First-principles data

compound  space group  theory  remark  energy difference ΔE with respect to the P4/nmm phase [meV/atom]
NaHSe  Ama2  HSE06+D3(BJ)  doubtful: it includes the strain energy of another functional's geometry  -13.26